Formula, Symmetry, Method, Remark, Energy of mixing from BaGaSiH and BaAlSiH in the P3m1 structure [meV/atom]
Ba2AlGaSi2H2, Cm, r2SCAN meta-GGA, doubtful: it includes the strain energy of another functional's geometry, 0.823